First-principles data

Calculations on ScSe2Te2V (P-6m2) with PBE+D3(BJ) yield a volume of 23.1 Å³ per atom.